Within mTASK, ScTe [P63/mmc] is found to have a DOS within ~0.2 eV of E_F of 0.550 states/eV per atom. Within PBEsol, PbHgSeTe [P4mm] (on the lattice of PbSnSeTe) is found to have a DOS within ~0.2 eV of E_F of 0.510 states/eV per atom. YNiGe [P63/mmc] (on the lattice of LaNiGe) was studied in PBEsol+SOC, where its DOS within ~0.2 eV of E_F equals 0.964 states/eV per atom and its highest spin moment of any atom equals 0.000 μ_B. Within PBEsol, HfCrN [P4/nmm] (+2% uniaxial strain along [001], other dimensions held) is found to have a DOS within ~0.2 eV of E_F of 0.524 states/eV per atom, a strain energy of 6.225 meV/atom and a uniaxial stress (+ tensile, − compressive) of 8.516 GPa. Within PBEsol+SOC, DyCu2Ga2 [I4/mmm] (remark: doubtful) is found to have a DOS within ~0.2 eV of E_F of 1.744 states/eV per atom. LaPd2Al2 [P4/nmm] (+0.5% biaxial strain in the (001) plane) was studied in PBEsol, where its DOS within ~0.2 eV of E_F equals 0.698 states/eV per atom. Zr4FeNiAs2 [Pm] was studied in HSE06, where its DOS within ~0.2 eV of E_F equals 0.529 states/eV per atom. TaRu5Si4 [P4/mmm] was studied in r²SCAN, where its DOS within ~0.2 eV of E_F equals 0.345 states/eV per atom.